Calculated properties

- hexagonal GaN, substitutional F impurity at the N site (F_N), uncharged, F shifted off its lattice site, akin to an interstitial next to a vacancy, 1E20 defects per cm³: PBEsol (partly with r²SCAN force constants) + T-matrix and Boltzmann transport (remark: the same calculation in r2SCAN missed its lab check) lattice thermal conductivity perpendicular to the c axis at 300 K 76.6 W/m-K, c-axis lattice thermal conductivity κ_L at 300 K 75.7 W/m-K
- 3C-SiC in F-43m, #216, substitutional Mo impurity at the C site (Mo_C), defect charge +2, Mo in a relaxed off-site position, scattering by free carriers excluded: PBEsol (partly with r²SCAN force constants) + T-matrix and Boltzmann transport (remark: the same calculation in r2SCAN missed its lab check on dopants that give free carriers; the defect's scattering is probably a little low; may not be converged in the phonon mesh; rough, as it's largely extrapolated to long waves; from a small supercell, whose images affect the defect strongly) lattice thermal conductivity κ_L (300 K, 1e21 defects/cm³) 48.2 W/m-K